Calculated properties

CaSi in Cmcm, Ca on Si's site
functional: r2SCAN + dilute-defect thermodynamics with r2SCAN vibrations
remark: not checked against measurements; uses lower magnetic states in which it wasn't relaxed
log10 of the equilibrium concentration per lattice site at 400 °C (stoichiometric crystal): -24.2
log10 of the equilibrium concentration per lattice site at 400 °C (0.2 at.% excess Ca): -9.0
log10 of the equilibrium concentration per lattice site at 400 °C (0.2 at.% excess Si): -37.1

fluorinated (110) face of rutile-phase SnO$_{2}$ carrying 9.3 fluorine atoms per square nanometer, reaction Sn* + 4 F* + 2 Al(CH3)3(g) → Sn vacancy + SnF2(CH3)2(g) + 2 AlF(CH3)2(g) at a top Sn atom (originally bonded to 5 O and 1 F), 1.29 nm² surface cell
functional: r2SCAN+rVV10
remark: this method missed its lab check on which materials etch; sensitive to the slab's thickness
overall reaction energy per atom removed: 2.70 eV

Si–Si bond-breaking reaction of NH$_{4}$⁺/F⁻ with Si(OH)$_{3}$-SiH$_{3}$, a cluster model for silicon, in water, with 3 extra water molecules treated explicitly, 1 mol L⁻¹ preassembled etchant, via an associative pathway
functional: r2SCAN-D4/SMD//B3LYP-D4
remark: this method missed its lab check
Gibbs energy of the reactant complex relative to the separated reactants (25 °C): 9.2 kJ/mol
Gibbs energy of the first transition state relative to the separated reactants (Si-F forms, 25 °C): 40.6 kJ/mol
Gibbs energy of the first intermediate relative to the separated reactants (adduct, 25 °C): 25.2 kJ/mol
Gibbs energy of the second transition state relative to the separated reactants (Si-Si breaks, 25 °C): 55.1 kJ/mol
Gibbs energy of the second intermediate relative to the separated reactants (with the bond broken and a new group on the center, 25 °C): 23.3 kJ/mol
Gibbs energy of the third transition state relative to the separated reactants (H transfer, 25 °C): 17.0 kJ/mol

HfO$_{2}$:Ti (Pca2₁, Ti on 6.25% of cation sites), ε$_{biax}$ = +2%, (001) film, one Hf$_{30}$Ti$_{2}$O$_{64}$ SQS, monodomain, axes: 1 long, 3 along P (P = 0 in fluorite)
functional: r2SCAN+rVV10
clamped-ion piezoelectric constant e33: 0.58 C/m²
internal-strain part of the piezoelectric constant e33: -2.79 C/m²
clamped-ion elastic constant C33: 438 GPa

CH$_{3}$C(CH$_{2}$)NCCH$_{3}$ on the Si-terminated (111) surface of CoSi$_{2}$
functional: optB88-vdW//rev-vdW-DF2
remark: the same calculation in rev-vdW-DF2 missed its lab check
formation energy (against CH4(g), NH3(g) and H2(g)): 4.63 eV

4-layer WSe$_{2}$ nanosheet with AbA–BcB–AbA–BcB interlayer registry, stacking listed bottom to top, anions in uppercase, symmetric dual-gate doping, electronic temperature 300 K, fixed atomic positions
functional: DFT (LDA)
remark: not checked against measurements; rough if the carriers fill a light pocket
Fermi level minus the valence band maximum with 3×10¹³ holes per cm²: -70 meV
Fermi level minus the valence band maximum with 1×10¹³ holes per cm²: -15 meV
Fermi level minus the valence band maximum with 0.3×10¹³ holes per cm²: 26 meV
Fermi level minus the conduction band minimum with 0.3×10¹³ electrons per cm²: -62 meV
Fermi level minus the conduction band minimum with 1×10¹³ electrons per cm²: -28 meV
Fermi level minus the conduction band minimum with 3×10¹³ electrons per cm²: 8 meV

monoclinic (P21/c) ZrO2 with Mg on 3.12% of the cation sites and W on 3.12% of the cation sites, stress-free, one quasi-random Zr30MgWO64 cell
functional: DFT-HSE06
mean static permittivity (at fixed strain): 19.8
lowest principal static permittivity (at fixed strain): 16.4
middle principal static permittivity (at fixed strain): 20.5
highest principal static permittivity (at fixed strain): 22.4

Ba$_{3}$Zr$_{2}$O$_{7}$ member of the Ruddlesden-Popper homologous series, (001) film at -2% biaxial strain, space group Ccce, the ideal Ruddlesden-Popper cell's axes a ≤ b
functional: PBEsol on r2SCAN+rVV10 geometries
remark: not checked against measurements
mean Born effective charge of Ba along a: 2.64 e
mean Born effective charge of Ba along b: 2.64 e
mean Born effective charge of Ba along c: 2.91 e
mean Born effective charge of Zr along a: 6.09 e
mean Born effective charge of Zr along b: 6.09 e
mean Born effective charge of Zr along c: 5.32 e